First-principles data

- rhombohedral MgBi₂ZrO₆ in R3̄, rhombohedral: DFT (r2SCAN) electron effective mass m* 0.50 m₀
- SrPtO3 in P6322: DFT-PBEsol (remark: doubtful) electron effective mass m* 1.58 m₀
- tetragonal Sr₂SiGeN₄ in I4̄, tetragonal: DFT (r2SCAN) (remark: doubtful) electron effective mass m* 0.34 m₀
- rhombohedral GeBi₂Se₄ in R3̄m, rhombohedral: r2SCAN+rVV10 electron effective mass m* 0.17 m₀